DFT results

LDA run on Zr3ZnO (Cmcm) finished: theoretical Eg = 0.0 eV
r2SCAN run on ordered W0.9375Mo0.0625B (C2, #5), (51-1) face finished: surface formation energy = 2.4 J/m²
r2SCAN run on Mg2O(SO4) (C2/m, #12) finished: formation energy per atom = -2.3 eV/atom
r2SCAN run on Cs3Rb(O2)4 (I-42m) finished: shear modulus G = 3 GPa, modulus of elasticity in tension = 8 GPa
r2SCAN run on Pt2As2O (Cm, #8) finished: crystal density = 10.24 g/cm^3, cohesive energy Ec = 4.55 eV/atom, density of states at the Fermi energy = 0.343 per eV per atom
r2SCAN run on HfZr2Ge2 (P4/mbm) finished: shear modulus G = 89 GPa, modulus of elasticity in tension = 218 GPa
r2SCAN run on CaCoO2 (Cmcm) finished: theoretical Eg = 0.7 eV
the study of a defect (r²SCAN, against HSE06's band edges) run on Sn2GeSi (I-42d), interstitial P finished: defect formation enthalpy at mid-gap EF under the growth conditions most favourable to the defect = 2.89 eV, interstitial formation energy at mid-gap (elemental reference) = 2.53 eV